Relaxed structures from a DFT study of Te on Ge's site at the perfect screw dislocation in Ge (Fd-3m)

They can include metastable forms and reference structures, such as a clean host or a free molecule. Learned potentials proposed many of the starting structures, and made any amorphous part.

The defect in the dipole's cell (Ge575Te, charge -2), relaxed in r2SCAN:
576
Lattice="21.2816 -19.7002 2.0054 20.7081 19.7002 -2.014 0 0 16.0607" pbc="T T T"
Ge 30.161 10.266 -0.988
Ge 27.829 9.488 -0.753
Ge 13.864 6.9 -0.659
Ge 13.872 9.358 -0.726
Ge 16.189 10.2 -0.582
Ge 23.172 10.287 -0.558
Ge 16.19 12.659 -0.558
Ge 25.487 13.594 -0.601
Ge 18.551 6.13 -0.483
Ge 25.506 6.196 -0.542
Ge 20.862 6.98 -0.466
Ge 20.856 9.44 -0.515
Ge 23.168 12.747 -0.514
Ge 18.503 13.506 -0.477
Ge 23.205 2.89 -0.293
Ge 18.582 3.674 -0.33
Ge 18.481 15.965 -0.347
Ge 20.787 16.82 -0.321
Ge 20.724 19.275 -0.076
Ge 16.447 0.375 -0.024
Ge 40.817 0.4 -0.019
Ge 14.192 -0.485 0.071
Ge 5.842 0.479 0.083
Ge 30.065 0.533 0.334
Ge 36.066 3.634 0.297
Ge 25.747 -3.665 0.408
Ge 14.121 -2.945 0.383
Ge 5.713 2.925 0.355
Ge 33.752 2.719 0.529
Ge 28.061 -2.817 0.569
Ge 8.043 3.671 0.604
Ge 11.824 -6.293 0.749
Ge 11.841 -3.874 0.663
Ge 8.048 6.15 0.721
Ge 30.46 -6.968 0.869
Ge 31.3 7.051 0.995
Ge 10.359 9.419 1.002
Ge 31.336 9.496 0.995
Ge 9.466 -6.976 1.088
Ge 10.364 6.954 1.078
Ge 32.773 -6.16 1.22
Ge 12.695 10.194 1.232
Ge 32.77 -3.676 1.322
Ge 28.949 6.308 1.268
Ge 26.667 10.298 1.306
Ge 7.069 -2.769 1.436
Ge 12.755 2.788 1.399
Ge 15.05 6.1 1.4
Ge 17.366 9.391 1.438
Ge 24.343 9.475 1.436
Ge 26.673 12.765 1.356
Ge 15.01 13.489 1.427
Ge 28.828 3.898 1.465
Ge 17.37 6.934 1.496
Ge 24.346 7.016 1.477
Ge 19.679 10.241 1.49
Ge 19.673 12.699 1.524
Ge 21.986 13.545 1.517
Ge 4.757 -3.639 1.566
Ge 35.102 -2.926 1.552
Ge 15.068 3.638 1.566
Ge 22.033 6.166 1.553
Ge 10.763 -0.569 1.677
Ge 19.751 2.852 1.716
Ge 26.599 2.92 1.658
Ge 22.051 3.706 1.703
Ge 21.959 16.002 1.654
Ge 34.971 -0.467 1.802
Ge 37.298 0.375 1.945
Ge 26.621 0.454 1.93
Ge 17.54 -0.456 2.045
Ge 24.366 -0.403 2.008
Ge 2.297 0.437 1.973
Ge 12.978 0.367 1.988
Ge 19.84 0.399 1.993
Ge 6.977 -0.337 2.113
Ge 20.053 -16.845 2.247
Ge 22.353 -15.987 2.275
Ge 22.233 -3.703 2.305
Ge 17.596 -2.914 2.279
Ge 24.536 -2.85 2.35
Ge 37.23 2.826 2.285
Ge 22.325 -13.529 2.42
Ge 19.955 -7.004 2.437
Ge 22.269 -6.159 2.449
Ge 15.29 -3.759 2.392
Ge 4.547 3.742 2.369
Ge 17.667 -12.767 2.464
Ge 24.637 -12.684 2.502
Ge 17.65 -10.306 2.523
Ge 24.634 -10.225 2.537
Ge 19.967 -9.463 2.475
Ge 15.303 -6.214 2.53
Ge 15.346 -13.606 2.568
Ge 26.956 -6.921 2.618
Ge 10.629 -2.895 2.611
Ge 32.467 3.671 2.648
Ge 12.982 -9.49 2.741
Ge 26.95 -9.379 2.678
Ge 12.987 -7.04 2.745
Ge 29.309 -3.654 2.698
Ge 9.206 3.012 2.733
Ge 29.294 -6.124 2.817
Ge 32.534 6.129 2.858
Ge 9.106 0.603 3.039
Ge 30.075 0.595 2.97
Ge 30.155 10.303 3.059
Ge 33.979 -7.051 3.224
Ge 8.296 -6.12 3.168
Ge 11.547 6.109 3.154
Ge 8.318 -3.648 3.289
Ge 30.147 3.008 3.288
Ge 11.55 3.642 3.313
Ge 27.817 7.048 3.339
Ge 13.865 9.395 3.293
Ge 27.827 9.504 3.305
Ge 31.619 -2.895 3.363
Ge 13.87 6.929 3.362
Ge 16.192 10.205 3.423
Ge 16.187 12.661 3.44
Ge 25.482 13.581 3.404
Ge 18.543 6.123 3.532
Ge 25.502 6.208 3.49
Ge 20.856 6.974 3.549
Ge 20.852 9.433 3.499
Ge 23.167 10.279 3.459
Ge 23.166 12.738 3.5
Ge 18.498 13.513 3.535
Ge 36.279 -3.748 3.56
Ge 3.553 -2.839 3.631
Ge 16.261 2.816 3.635
Ge 38.589 -2.911 3.677
Ge 23.192 2.89 3.749
Ge 18.571 3.664 3.687
Ge 25.476 3.752 3.655
Ge 18.48 15.973 3.663
Ge 20.785 16.823 3.692
Ge 38.536 -0.452 3.9
Ge 27.948 -0.351 3.878
Ge 3.391 -0.394 3.97
Ge 20.999 -0.427 4.032
Ge 16.307 0.367 3.999
Ge 23.279 0.434 4.007
Ge 33.959 0.378 3.959
Ge 40.839 0.4 3.964
Ge 20.709 19.276 3.958
Ge 13.991 -0.5 4.12
Ge 5.646 0.465 4.062
Ge 23.528 -16.809 4.253
Ge 18.847 -16.031 4.275
Ge 18.762 -3.736 4.304
Ge 21.066 -2.882 4.282
Ge 31.752 -0.572 4.306
Ge 21.152 -12.724 4.439
Ge 18.789 -6.194 4.439
Ge 25.742 -3.643 4.422
Ge 14.12 -2.944 4.4
Ge 5.721 2.926 4.368
Ge 36.053 3.639 4.376
Ge 18.836 -13.572 4.45
Ge 25.81 -13.502 4.511
Ge 21.141 -10.263 4.484
Ge 16.479 -9.494 4.549
Ge 23.459 -9.419 4.53
Ge 16.475 -7.035 4.523
Ge 23.453 -6.958 4.482
Ge 33.727 2.804 4.527
Ge 14.16 -12.787 4.626
Ge 25.771 -6.11 4.579
Ge 11.787 -3.684 4.643
Ge 28.057 -2.78 4.552
Ge 28.13 -12.685 4.684
Ge 14.162 -10.332 4.693
Ge 28.13 -10.228 4.7
Ge 7.994 3.86 4.655
Ge 11.78 -6.161 4.756
Ge 8.004 6.28 4.751
Ge 30.466 -6.988 4.889
Ge 31.344 6.964 4.93
Ge 30.459 -9.447 4.961
Ge 10.364 9.425 5.019
Ge 31.348 9.429 4.987
Ge 9.458 -6.941 5.128
Ge 10.359 6.967 5.087
Ge 32.822 -6.299 5.221
Ge 32.834 -3.878 5.302
Ge 29.029 6.157 5.279
Ge 12.693 10.204 5.278
Ge 26.646 10.328 5.329
Ge 7.077 -2.81 5.42
Ge 12.764 2.75 5.446
Ge 29.015 3.678 5.417
Ge 15.048 6.087 5.413
Ge 26.653 12.782 5.382
Ge 15.025 13.458 5.442
Ge 17.366 6.933 5.512
Ge 24.336 7.018 5.501
Ge 17.363 9.395 5.451
Ge 24.334 9.477 5.458
Ge 19.679 10.242 5.504
Ge 19.675 12.702 5.534
Ge 21.99 13.552 5.529
Ge 4.761 -3.659 5.569
Ge 35.115 -2.941 5.575
Ge 26.686 2.922 5.641
Ge 15.074 3.619 5.586
Ge 22.024 6.171 5.571
Ge 9.077 0.556 5.683
Ge 19.739 2.853 5.737
Ge 22.036 3.713 5.73
Ge 21.966 16.011 5.665
Ge 35.19 -0.474 5.87
Ge 26.822 0.474 5.909
Ge 17.533 -0.461 6.011
Ge 6.862 -0.383 5.979
Ge 24.507 -0.392 6.018
Ge 2.299 0.434 6.035
Ge 19.815 0.398 5.984
Ge 37.45 0.37 5.972
Ge 20.039 -16.847 6.244
Ge 12.867 0.327 6.154
Ge 22.348 -15.997 6.277
Ge 22.245 -3.692 6.323
Ge 17.586 -2.916 6.287
Ge 37.278 2.815 6.306
Ge 22.33 -13.537 6.432
Ge 15.284 -3.768 6.412
Ge 24.556 -2.84 6.375
Ge 4.55 3.743 6.371
Ge 17.658 -12.761 6.484
Ge 24.643 -12.691 6.516
Ge 17.651 -10.301 6.541
Ge 19.968 -9.457 6.494
Ge 19.96 -6.998 6.456
Ge 15.301 -6.224 6.538
Ge 22.276 -6.151 6.467
Ge 15.34 -13.602 6.589
Ge 24.633 -10.233 6.55
Ge 26.952 -6.951 6.625
Ge 9.203 2.885 6.601
Ge 12.974 -9.498 6.724
Ge 26.958 -9.417 6.685
Ge 12.978 -7.038 6.709
Ge 29.275 -3.667 6.68
Ge 32.512 3.625 6.71
Ge 29.277 -6.134 6.823
Ge 10.629 -3.017 6.775
Ge 31.728 -0.621 6.948
Ge 32.525 6.101 6.861
Ge 10.732 -0.608 7.064
Ge 30.169 10.253 7.054
Ge 8.272 -6.111 7.203
Ge 31.625 -3.034 7.23
Ge 11.527 6.102 7.163
Ge 33.979 -7.04 7.292
Ge 8.277 -3.645 7.342
Ge 11.509 3.632 7.296
Ge 27.83 7.032 7.288
Ge 13.871 9.358 7.305
Ge 27.834 9.484 7.28
Ge 30.204 2.887 7.429
Ge 13.863 6.9 7.372
Ge 16.19 10.197 7.443
Ge 25.482 13.598 7.435
Ge 18.548 6.135 7.549
Ge 25.518 6.196 7.493
Ge 20.852 9.443 7.518
Ge 23.166 10.292 7.477
Ge 16.192 12.653 7.463
Ge 23.164 12.752 7.519
Ge 36.304 -3.795 7.553
Ge 3.571 -2.841 7.638
Ge 20.86 6.984 7.569
Ge 18.504 13.503 7.552
Ge 38.597 -2.922 7.698
Ge 16.272 2.823 7.662
Ge 23.227 2.892 7.745
Ge 18.572 3.678 7.708
Ge 25.535 3.74 7.652
Ge 18.485 15.961 7.68
Ge 20.789 16.819 7.706
Ge 33.874 0.304 7.838
Ge 38.557 -0.468 7.96
Ge 3.529 -0.391 7.992
Ge 20.979 -0.425 8.022
Ge 27.853 -0.388 8.032
Ge 16.445 0.375 8.008
Ge 23.28 0.433 7.973
Ge 40.836 0.397 8
Ge 20.732 19.273 7.951
Ge 14.19 -0.485 8.102
Ge 5.843 0.48 8.11
Ge 23.531 -16.807 8.262
Ge 18.876 -16.027 8.292
Ge 18.757 -3.729 8.315
Ge 21.062 -2.879 8.293
Ge 30.073 0.552 8.326
Ge 21.157 -12.723 8.448
Ge 25.753 -3.66 8.439
Ge 14.119 -2.945 8.415
Ge 5.713 2.926 8.381
Ge 36.087 3.612 8.383
Ge 18.844 -13.57 8.46
Ge 25.814 -13.501 8.534
Ge 21.145 -10.264 8.497
Ge 23.461 -9.42 8.542
Ge 16.467 -7.037 8.54
Ge 23.454 -6.961 8.497
Ge 18.781 -6.19 8.453
Ge 33.778 2.732 8.548
Ge 14.147 -12.781 8.642
Ge 16.473 -9.496 8.567
Ge 25.773 -6.123 8.591
Ge 28.071 -2.813 8.59
Ge 8.043 3.67 8.632
Ge 14.146 -10.313 8.706
Ge 28.127 -10.211 8.745
Ge 11.839 -3.875 8.695
Ge 28.126 -12.664 8.751
Ge 11.824 -6.295 8.781
Ge 8.048 6.149 8.751
Ge 30.462 -6.977 8.898
Ge 30.463 -9.44 8.978
Ge 31.359 6.951 8.954
Ge 10.358 9.416 9.034
Ge 31.362 9.419 9.005
Ge 9.469 -6.985 9.125
Ge 10.363 6.952 9.109
Ge 32.778 -6.18 9.251
Ge 29 6.275 9.281
Ge 12.694 10.188 9.266
Ge 26.671 10.293 9.336
Ge 32.788 -3.705 9.353
Ge 12.749 2.788 9.432
Ge 29.013 3.857 9.399
Ge 15.047 6.101 9.431
Ge 26.673 12.762 9.387
Ge 7.064 -2.764 9.47
Ge 17.365 6.939 9.529
Ge 24.352 7.016 9.507
Ge 17.361 9.398 9.472
Ge 24.344 9.476 9.466
Ge 19.675 10.244 9.523
Ge 15.02 13.459 9.46
Ge 4.752 -3.635 9.6
Ge 35.142 -3.01 9.56
Ge 15.062 3.639 9.599
Ge 22.037 6.167 9.583
Ge 19.669 12.701 9.557
Ge 21.981 13.549 9.551
Ge 10.76 -0.568 9.708
Ge 19.754 2.854 9.745
Ge 26.723 2.922 9.658
Ge 22.056 3.707 9.73
Ge 21.953 16.005 9.688
Ge 35.053 -0.586 9.803
Ge 24.382 -0.397 10.038
Ge 2.303 0.437 10.001
Ge 12.976 0.368 10.019
Ge 19.839 0.4 10.024
Ge 37.34 0.353 9.966
Ge 26.642 0.457 9.957
Ge 17.539 -0.457 10.076
Ge 6.973 -0.333 10.146
Ge 20.086 -16.847 10.245
Ge 22.377 -15.984 10.284
Ge 22.239 -3.7 10.334
Ge 17.595 -2.915 10.31
Ge 37.36 2.81 10.279
Ge 22.329 -13.527 10.446
Ge 15.289 -3.763 10.422
Ge 24.543 -2.845 10.379
Ge 4.549 3.744 10.396
Ge 17.661 -12.772 10.496
Ge 24.64 -12.682 10.53
Ge 19.968 -9.464 10.505
Ge 19.957 -7.004 10.467
Ge 22.271 -6.157 10.479
Ge 15.343 -13.619 10.587
Ge 17.651 -10.311 10.554
Ge 24.637 -10.222 10.565
Ge 26.959 -6.919 10.647
Ge 15.302 -6.219 10.56
Ge 10.627 -2.895 10.642
Ge 26.953 -9.377 10.706
Ge 29.317 -3.651 10.722
Ge 32.62 3.585 10.727
Ge 12.984 -9.5 10.767
Ge 12.987 -7.049 10.774
Ge 29.297 -6.123 10.843
Ge 9.199 3.013 10.766
Ge 32.568 6.065 10.873
Ge 30.104 0.597 10.966
Ge 9.103 0.604 11.071
Ge 30.169 10.275 11.057
Ge 8.294 -6.12 11.196
Ge 11.545 6.109 11.186
Ge 33.981 -7.059 11.261
Ge 8.315 -3.647 11.319
Ge 30.244 2.998 11.322
Ge 11.545 3.642 11.345
Ge 27.842 7.021 11.347
Ge 13.863 9.394 11.329
Ge 27.842 9.483 11.323
Ge 31.632 -2.902 11.382
Ge 13.868 6.928 11.395
Ge 25.481 13.581 11.433
Ge 25.518 6.203 11.511
Ge 20.851 9.434 11.528
Ge 16.189 10.208 11.464
Ge 23.167 10.28 11.487
Ge 16.184 12.664 11.488
Ge 23.164 12.739 11.53
Ge 36.298 -3.791 11.59
Ge 25.527 3.746 11.643
Ge 18.542 6.126 11.561
Ge 20.856 6.975 11.576
Ge 18.496 13.512 11.572
Ge 38.597 -2.924 11.709
Ge 3.548 -2.836 11.665
Ge 16.259 2.815 11.664
Ge 18.569 3.666 11.713
Ge 18.475 15.971 11.704
Ge 20.779 16.824 11.73
Ge 23.227 2.891 11.758
Ge 38.557 -0.465 11.932
Ge 27.975 -0.344 11.904
Ge 34.059 0.252 11.898
Ge 3.386 -0.39 12.004
Ge 16.305 0.366 12.028
Ge 23.287 0.436 12.033
Ge 40.854 0.395 11.994
Ge 20.702 19.278 12
Ge 13.989 -0.502 12.15
Ge 21.005 -0.425 12.06
Ge 5.641 0.467 12.096
Ge 23.533 -16.809 12.276
Ge 18.936 -16.031 12.282
Ge 18.765 -3.735 12.332
Ge 21.069 -2.88 12.31
Ge 31.795 -0.568 12.279
Ge 36.212 3.629 12.324
Ge 25.749 -3.638 12.45
Ge 14.119 -2.946 12.428
Ge 5.711 2.928 12.402
Ge 18.847 -13.574 12.475
Ge 25.81 -13.5 12.541
Ge 21.158 -12.72 12.467
Ge 21.148 -10.26 12.513
Ge 23.457 -6.954 12.512
Ge 18.791 -6.193 12.468
Ge 34.019 2.62 12.459
Ge 14.169 -12.79 12.645
Ge 16.483 -9.495 12.58
Ge 23.464 -9.415 12.558
Ge 16.477 -7.036 12.553
Ge 25.776 -6.106 12.608
Ge 28.066 -2.774 12.577
Ge 28.13 -12.684 12.714
Ge 14.167 -10.335 12.72
Ge 28.13 -10.227 12.73
Ge 11.786 -3.687 12.672
Ge 7.987 3.861 12.689
Ge 11.78 -6.166 12.781
Ge 8.002 6.281 12.782
Ge 30.463 -6.986 12.919
Ge 31.342 6.969 12.924
Ge 30.458 -9.445 12.991
Ge 31.348 9.435 13.005
Ge 9.462 -6.961 13.143
Ge 10.358 6.969 13.118
Ge 10.362 9.427 13.051
Ge 32.818 -6.298 13.254
Ge 32.831 -3.877 13.335
Ge 29.032 6.146 13.313
Ge 12.691 10.208 13.312
Ge 26.653 10.32 13.346
Ge 28.996 3.663 13.424
Ge 15.048 6.085 13.443
Ge 26.657 12.775 13.404
Ge 7.075 -2.809 13.451
Ge 12.763 2.75 13.475
Ge 17.366 6.933 13.544
Ge 24.339 7.014 13.519
Ge 17.363 9.394 13.487
Ge 24.339 9.473 13.481
Ge 19.68 10.241 13.536
Ge 15.017 13.473 13.493
Ge 4.759 -3.658 13.6
Ge 35.129 -2.988 13.599
Ge 15.074 3.618 13.616
Ge 22.026 6.169 13.595
Ge 19.675 12.701 13.568
Ge 21.99 13.551 13.562
Ge 9.076 0.556 13.715
Ge 26.67 2.913 13.667
Ge 22.048 3.711 13.738
Ge 21.965 16.011 13.698
Ge 19.747 2.853 13.754
Ge 35.217 -0.541 13.871
Ge 26.83 0.469 13.935
Ge 17.534 -0.461 14.039
Ge 6.86 -0.381 14.01
Ge 24.511 -0.393 14.046
Ge 19.817 0.398 14.01
Ge 37.455 0.361 13.995
Ge 2.293 0.435 14.074
Ge 12.866 0.326 14.183
Ge 20.071 -16.851 14.275
Ge 22.368 -15.996 14.309
Ge 17.588 -2.915 14.315
Ge 37.318 2.815 14.316
Ge 15.285 -3.768 14.44
Ge 22.247 -3.691 14.352
Ge 24.558 -2.841 14.403
Ge 4.542 3.743 14.412
Ge 22.334 -13.536 14.462
Ge 17.668 -12.76 14.515
Ge 24.646 -12.689 14.547
Ge 19.974 -9.455 14.522
Ge 19.963 -6.996 14.485
Ge 22.278 -6.15 14.496
Ge 15.356 -13.615 14.596
Ge 17.659 -10.3 14.569
Ge 24.635 -10.231 14.581
Ge 15.303 -6.223 14.566
Ge 9.201 2.886 14.633
Te 32.328 3.727 14.62
Ge 12.977 -9.495 14.745
Ge 26.959 -9.414 14.716
Ge 12.978 -7.036 14.737
Ge 26.953 -6.948 14.656
Ge 29.27 -3.656 14.712
Ge 10.63 -3.018 14.803
Ge 29.276 -6.126 14.854
Ge 31.711 -0.585 14.927
Ge 32.507 6.383 14.971
Ge 10.731 -0.609 15.094
Ge 8.275 -6.118 15.218
Ge 11.527 6.103 15.193
Ge 33.974 -7.034 15.327
Ge 31.617 -3.002 15.252
Ge 11.509 3.632 15.326
Ge 27.816 7.037 15.309
Ge 8.28 -3.651 15.365
Ge 36.285 -3.773 15.617
Ge 29.915 2.887 15.602
Ge 38.586 -2.916 15.737
Ge 3.57 -2.841 15.67
Ge 16.279 2.822 15.688
Ge 25.504 3.741 15.67
Ge 33.869 0.316 15.776
Ge 38.535 -0.461 16.003
Ge 3.527 -0.391 16.026
Ge 20.978 -0.426 16.049
Ge 23.277 0.432 15.999
Ge 27.842 -0.392 16.07
Ge 23.521 -16.806 16.309
Ge 18.904 -16.03 16.325
Ge 18.759 -3.726 16.345
Ge 21.063 -2.878 16.322
Ge 18.85 -13.573 16.49
Ge 21.16 -12.722 16.479
Ge 21.146 -10.264 16.527
Ge 23.451 -6.963 16.528
Ge 18.785 -6.185 16.483
Ge 25.812 -13.5 16.567
Ge 16.485 -9.483 16.594
Ge 23.461 -9.421 16.573
Ge 16.471 -7.028 16.57
Ge 25.77 -6.126 16.621
Ge 14.191 -12.752 16.674
Ge 14.155 -10.286 16.733
Ge 28.125 -12.663 16.783
Ge 28.127 -10.209 16.777
Ge 30.463 -9.434 17.009
